Calculated properties

formula & case & functional & remark & surface coverage that minimizes the energy per molecule (out of 2.43, 3.04 and 4.06) [molecules/nm²] \\
\hline
bare GaN(10-10) & ordered monolayer of the carboxylic acid C8H8O2 (R-COOH → RCOO* + H*, R = benzyl, H* on a surface anion) & optB88-vdW on rev-vdW-DF2 geometries & this kind of calculation missed its lab check & 2.43 \\